Computed values

PET-OMAD-S (machine-learned potential) predicts that tetragonal ordered AgBr0.5Cl0.5 [P4/mmm, #123] has a transverse speed of sound in a polycrystal of 1.184 km/s and an elastic Debye temperature of 143.7 K.
PET-OMAD-S (machine-learned potential) gives Ru3OsAl4 [Im-3m] a transverse speed of sound in a polycrystal of 3.289 km/s and an elastic Debye temperature of 462.2 K.